r2SCAN meta-GGA gives Sc5IrZn4 [P4/mmm] an electronic density of states near the Fermi level (within about 0.4 eV) of 0.643 states/eV per atom. DFT (PBEsol) predicts that neutral cobalt on the lanthanum site in La2Co3PtAs4 [P-4m2] (cell size N_atoms = 30) has an electronic density of states near the Fermi level (within about 0.4 eV) of 0.666 states/eV per atom, a spin polarization P close to the Fermi level of -13.84 %, a net spin magnetisation per cell of 5.107 μB and a maximum spin magnetic moment on a single atom of 1.352 μB. HSE06 hybrid DFT predicts that a neutral tellurium vacancy defect (7-fold site) in Sc7As2Te2 [Imm2] (cell size N_atoms = 33) (remark: doubtful: the average over energy may be far from the value at the Fermi level itself, and can even change the other way) has an electronic density of states near the Fermi level (within about 0.4 eV) of 0.577 states/eV per atom. DFT-LDA gives a sulfur atom occupying a selenium lattice site (next to 2 Nb and 1 Rh) in RhNbSe2Te2 [Pm] (1 out of 8) an electronic density of states near the Fermi level (within about 0.4 eV) of 0.302 states/eV per atom. r2SCAN meta-GGA gives a cadmium atom occupying a gallium lattice site in Ir2ZnGa [Fm-3m] (1 out of 8) an electronic density of states near the Fermi level (within about 0.4 eV) of 0.311 states/eV per atom. r2SCAN meta-GGA predicts that SrIrGe3 [I4mm] has an electronic density of states near the Fermi level (within about 0.4 eV) of 0.346 states/eV per atom. BEEF-vdW gives neutral copper on the titanium site in MgTi2Pt2CuZn2 [P-4m2] (cell size N_atoms = 32) an electronic density of states near the Fermi level (within about 0.4 eV) of 0.591 states/eV per atom. r²SCAN+SOC gives LaCu6Si2 [P4/mmm] an electronic density of states near the Fermi level (within about 0.4 eV) of 0.352 states/eV per atom. r²SCAN-L predicts that a boron atom occupying a selenium lattice site (3-fold site) in LaRh6Se8 [R-3] (1 out of 16) has an electronic density of states near the Fermi level (within about 0.4 eV) of 0.481 states/eV per atom. HSE06 hybrid DFT predicts that Mg5Ag6Pb [C2/m] has an electronic density of states near the Fermi level (within about 0.4 eV) of 0.236 states/eV per atom. r²SCAN+SOC gives Pb substituting for Ga (12-fold site) in Sc3PdGa5 [P-62m] (10% Pb) an electronic density of states near the Fermi level (within about 0.4 eV) of 0.332 states/eV per atom. r²SCAN+D3(BJ) predicts that V2W3N5 [P-6m2] has an electronic density of states near the Fermi level (within about 0.4 eV) of 0.376 states/eV per atom.